Crystal & System & measured & Theory & Static dielectric constant \\
\hline
ferroelectric LiTaO$_{3}$ & biaxially strained by +0.8% in the (10$\bar{1}$0) plane & unstrained LiTaO3 (LiNbO3 type, R3c): static permittivity = 47 (single crystal) & DFT (PBEsol) & 41.2 \\